DFT results

Task: estimate the r2SCAN result for Cu4Sb in I4/m, No. 87.
Answer: density of states within about 0.2 eV of the Fermi level 0.280 states/eV per atom

Q: What does MN12-SX give for HgZnSe2 in Cm, No. 8 (pressure: 4 GPa)?
A: The calculated smallest direct gap is 1.005 eV.